According to r2SCAN on r2SCAN+rVV10 geometries, 2H-phase WSe₂ (P63/mmc) with 4.17% Mn-for-W substitution (dopant concentration 6.7×10²⁰ cm⁻³) (bulk layered crystal, periodic array of neutral dopants, at the undoped r2SCAN+rVV10 lattice, site symmetry mm2, no spin-orbit coupling) (remark: not checked against measurements; another form is close in energy, and other methods may prefer it; the valence band edge is ill-defined) has a calculated ⟨EIB⟩ − EV of the lowest majority-spin gap impurity band of 0.27 eV, a calculated minimum energy of the lowest spin-majority impurity band in the band gap, measured from the valence band maximum of 0.19 eV, a calculated upper band edge of the lowest majority-channel dopant band within the bandgap, referenced to the VBM of 0.30 eV, an occupancy of the lowest majority-spin impurity band in the band gap of 100 %, a Mn site-projected fraction of the lowest majority-channel impurity band in the gap of 12 % and a share on Mn's neighbours of the lowest majority-spin impurity band in the gap of 14 %.

According to LAK on r2SCAN geometries, Si-substituted cubic BN (F-43m) ([Si] = 2.7×10²¹ cm⁻³, 3.12% of N sites) (periodic array of neutral dopants, at the undoped r2SCAN lattice, site symmetry 3m, no spin-orbit coupling) (remark: not checked against measurements; another form is close in energy, and other methods may prefer it) has a calculated ⟨EIB⟩ − EV of the lowest majority-spin gap impurity band of 1.47 eV, a calculated minimum energy of the lowest spin-majority impurity band in the band gap, measured from the valence band maximum of 1.20 eV, a calculated upper band edge of the lowest majority-channel dopant band within the bandgap, referenced to the VBM of 1.83 eV, an occupancy of the lowest majority-spin impurity band in the band gap of 100 %, a Si site-projected fraction of the lowest majority-channel impurity band in the gap of 25 % and a share on Si's neighbours of the lowest majority-spin impurity band in the gap of 31 %.

According to TASK on r2SCAN+rVV10 geometries, P3̅m1 HfS₂ with V at 1.7×10²¹ cm⁻³ on 11.1% of Hf sites (bulk layered crystal, periodic array of neutral dopants, at the undoped r2SCAN+rVV10 lattice, no spin-orbit coupling) (remark: not checked against measurements) has a calculated ⟨EIB⟩ − EV of the lowest majority-spin gap impurity band of 0.15 eV, a calculated minimum energy of the lowest spin-majority impurity band in the band gap, measured from the valence band maximum of 0.03 eV, a calculated upper band edge of the lowest majority-channel dopant band within the bandgap, referenced to the VBM of 0.29 eV, an occupancy of the lowest majority-spin impurity band in the band gap of 50 %, a V site-projected fraction of the lowest majority-channel impurity band in the gap of 71 % and a share on V's neighbours of the lowest majority-spin impurity band in the gap of 15 %.

At the LAK on r2SCAN geometries level, thallium-doped 4H-SiC (P6_3mc) containing 1.3×10²¹ cm⁻³ of substitutional Tl_C (2.78% of that sublattice) (periodic array of neutral dopants, site beside 4 Si (hexagonal), at the undoped r2SCAN lattice, site symmetry 3m, no spin-orbit coupling) (remark: not checked against measurements; another form is close in energy, and other methods may prefer it) shows a calculated ⟨EIB⟩ − EV of the lowest majority-spin gap impurity band of 1.23 eV, a calculated minimum energy of the lowest spin-majority impurity band in the band gap, measured from the valence band maximum of 1.03 eV, a calculated upper band edge of the lowest majority-channel dopant band within the bandgap, referenced to the VBM of 1.35 eV, an occupancy of the lowest majority-spin impurity band in the band gap of 100 %, a Tl site-projected fraction of the lowest majority-channel impurity band in the gap of 33 % and a share on Tl's neighbours of the lowest majority-spin impurity band in the gap of 28 %.